Calculated properties

4H-SiC crystal grown in hydrogen (10^−1 bar, 2150 °C, anion share 1) with Al incorporated at 10^20.2 cm⁻³ and then heat-treated at 1200 °C by HSE06 defect energies in mass action (remark: hydrogen from H2 or its compound with the anion, whichever gives it the lower chemical potential) => log₁₀(p/cm⁻³) 19.21, log₁₀ of the concentration of compensating charges in cm⁻³ 17.29, dopant supersaturation -0.0458 eV